Calculated properties

Task: estimate the r2SCAN meta-GGA result for the (112) surface plane of T-TaYO4 (space group I4_1/a).
Answer: surface energy 1.25 J/m²

Q: What does r2SCAN meta-GGA give for the (10-1) surface of Co4Sc3GaCr4O16 (space group P2) (remark: may be polar)?
A: The surface energy is 1.60 J/m².

Q: What does r2SCAN meta-GGA give for the (114) surface of CaRh2Ga2 (space group I4/mmm)?
A: The surface energy is 1.32 J/m².

Q: What does r2SCAN+rVV10 give for the (001) surface plane of BiLaSe (space group P4/nmm)?
A: The surface energy is 0.72 J/m².

Q: What does r2SCAN meta-GGA give for the (011) surface of AuCd16Ge8Si8P31 (space group P1)?
A: The surface energy is 0.77 J/m².

Task: estimate the r2SCAN+rVV10 result for the (21-31) surface of YGa3Te6 (space group P-31c).
Answer: surface energy 0.35 J/m²

Task: estimate the r2SCAN meta-GGA result for the (100) surface plane of La2BN3 (space group P2_1/c).
Answer: surface energy 0.72 J/m²

Task: estimate the r2SCAN+rVV10 result for the (023) surface of Y2CdSe4 (space group Cmc21) (remark: may be polar).
Answer: surface energy 0.72 J/m²

Q: What does r2SCAN meta-GGA give for the (211) surface plane of B2 CoFe (space group Pm-3m)?
A: The surface energy is 2.92 J/m².

Q: What does r2SCAN meta-GGA give for the (001) surface plane of RuAsP (space group P2_1/c)?
A: The surface energy is 1.49 J/m².

Task: estimate the r2SCAN meta-GGA result for the (010) surface plane of BeZnSe2 (space group Pmc2_1).
Answer: surface energy 0.37 J/m²

Q: What does r2SCAN meta-GGA give for the (001) surface of Cu13NiO8 (space group Cm)?
A: The surface energy is 0.30 J/m².

Q: What does r2SCAN meta-GGA give for the (100) surface of CaZrSb2 (space group Fd-3m)?
A: The surface energy is 0.50 J/m².

Q: What does r2SCAN meta-GGA give for the (110) surface plane of NiZr3 (space group Pnma) (non-spin-polarized)?
A: The surface energy is 1.74 J/m².

Q: What does r2SCAN meta-GGA give for the (11-21) surface plane of AlBeNd3S7 (space group P6_3)?
A: The surface energy is 0.63 J/m².

Q: What does r2SCAN+rVV10 give for the (10-1) surface of Ge5NbOF15 (space group P1) (remark: perhaps lowered by a distortion)?
A: The surface energy is 0.30 J/m².

Task: estimate the r2SCAN+rVV10 result for the (011) surface plane of SnGeP4N8 (space group Pc) (remark: may be polar).
Answer: surface energy 1.40 J/m²

Q: What does r2SCAN+rVV10 give for the (111) surface plane of ReAgTe4 (space group P2_1/c)?
A: The surface energy is 0.74 J/m².

Task: estimate the r2SCAN meta-GGA result for the (01-1) surface plane of FeGe16Si6O48P (space group P1).
Answer: surface energy 1.24 J/m²

Q: What does r2SCAN meta-GGA give for the (001) surface of RuRhGe3 (space group P-4c2)?
A: The surface energy is 0.95 J/m².

Q: What does r2SCAN meta-GGA give for the (10-13) surface plane of CdMg2S3 (space group P-3m1)?
A: The surface energy is 0.58 J/m².

Q: What does r2SCAN+rVV10 give for the (100) surface plane of RuPtP8F24 (space group C2) (remark: perhaps lowered by a distortion)?
A: The surface energy is 0.10 J/m².

Q: What does r2SCAN+rVV10 give for the (-221) surface plane of Tl4SiCS6 (space group P-1)?
A: The surface energy is 0.25 J/m².

Task: estimate the r2SCAN meta-GGA result for the (101) surface of CsLa3SnTe3 (space group P21/m).
Answer: surface energy 0.39 J/m²